Calculated properties

Task: estimate the DFT-r2SCAN result for Na3TcN3 (P21/c).
Answer: V/N 15 Å3/atom

Task: estimate the DFT-r2SCAN result for Pd3CuAl4 (P4/mmm).
Answer: unscreened Drude plasma frequency ħω_p 7.03 eV, minimum unscreened plasma energy over polarizations 6.55 eV, lowest plasmon energy ħω_pl 17.74 eV, −ε′/ε″ (633 nm) 0.72, absorptance averaged over the solar spectrum in the opaque limit 31 % and luminous transmittance of a 10 nm thick film 42 %

Q: What does DFT-r2SCAN give for BaSr2Sn6 (P6/mmm)?
A: The reflection dip wavelength λ_dip is 460 nm and the reflectivity at the dip is 44 %.

Q: What does DFT-r2SCAN give for Hf8NiIr3 (C222)?
A: The average volume of hafnium atoms by Bader partitioning is 17.1 Å^3, the average volume of nickel atoms by Bader partitioning is 18.8 Å^3 and the average volume of iridium atoms by Bader partitioning is 25.5 Å^3.

Task: estimate the r2SCAN+U result for Ce(OH)2Cl (P21/m).
Answer: bulk modulus K 55 GPa

Q: What does r2SCAN+rVV10 give for NbWS4 (Pm)?
A: The interband contribution to ε2 at 3 eV is 11 and the interband contribution to ε2 at 5 eV is 11.

Task: estimate the r2SCAN+U result for MgCoF6 (R-3).
Answer: maximum spin moment within an atomic sphere 0.88 μB

Q: What does DFT-r2SCAN give for Sc2Cu4Zn3 (C2/m)?
A: The absorption cross section per unit volume of a small sphere in water from 400 to 700 nm is 23 μm²/μm³ and the absorption cross section per unit volume of a small sphere in water from 700 to 1350 nm is 5.0 μm²/μm³.

Task: estimate the DFT-r2SCAN result for Pt2FeAl (Pmmn).
Answer: Fermi-level density of states 0.40 per eV per atom

Task: estimate the r2SCAN+rVV10 shifted to the HSE06 gap result for Rb3TlTe2 (Ibam).
Answer: index of refraction along a at a wavelength of 589 nm 2.60, refractive index at 589 nm for light polarized along b 2.80 and n (E ∥ c, λ = 589 nm) 2.77

Q: What does DFT-r2SCAN give for RbLi2(BH4)3 (P6222)?
A: The density ρ is 1.33 g cm⁻³.

Task: estimate the DFT-r2SCAN result for SrCu(CO3)2 (P-1).
Answer: m*h,a 1.5 m_0, hole effective mass mh* at 3° to the [1−1−1] axis 6.6 m_0 and hole effective mass mh* at 15° to the [01−1] axis 36 m_0